DFT results

[r2SCAN+U] C2MgMnO6 (R-3, No. 148): electron mass (in the ab plane) = 1.4 m_e, electron mass (along c) = 4.1 m_e
[r2SCAN meta-GGA] BaF6Sn2 (C2/c, No. 15): electron mass (at 5° from [10−1]) = 1.5 m_e, electron mass (at 24° from [101]) = 2.4 m_e, electron mass (along b) = 2.9 m_e
[r2SCAN+rVV10] gadolinium chloride (Cmcm, No. 63): electron mass (along a) = 32 m_e
[r2SCAN+rVV10] As3SbTe6 (P2_1/m, No. 11): electron mass (along b) = 0.14 m_e, electron mass (along [101]) = 0.34 m_e, electron mass (at 4° from [10−1]) = 0.50 m_e
[r2SCAN+rVV10] C12H9Br2O4P (Pc, No. 7): electron mass (at 4° from c) = 6.0 m_e, electron mass (along b) = 6.2 m_e, electron mass (at 4° from the normal to the bc plane) = 21 m_e
[r2SCAN+rVV10] I4PtTl2 (P4/mmm, No. 123): electron mass (in the ab plane) = 0.37 m_e, electron mass (along c) = 2.5 m_e
[r2SCAN+U] K2MnO7V2 (P-42_1m, No. 113): electron mass (in the ab plane) = 11 m_e, electron mass (along c) = 38 m_e
[r2SCAN+rVV10] InPS4 (P2_1/c, No. 14): electron mass (along b) = 0.59 m_e, electron mass (at 2° from the normal to the ab plane) = 0.67 m_e, electron mass (at 2° from a) = 1.2 m_e